HSE06 (partly with r²SCAN force constants) + T-matrix and Boltzmann transport run on 4H-SiC, Ir(Si) defect, 4H polytype, Si(h) site, q = +1, no phonon-carrier scattering, directionally averaged (remark: the same calculation in r2SCAN missed its lab check on dopants that give free carriers; the defect's scattering is probably a little low; from a small supercell, whose images affect the defect strongly) finished: lattice thermal conductivity at 300 K for a defect concentration of 1 × 10¹⁷ cm⁻³ = 464 W/mK, lattice component of the thermal conductivity at 300 K with 1 × 10¹⁸ defects per cm³ = 426 W/mK, lattice thermal conductivity κl (300 K, 1e19 defects/cm³) = 318 W/mK, phonon thermal conductivity at 300 K and a defect density of 1 × 10²⁰ cm⁻³ = 145 W/mK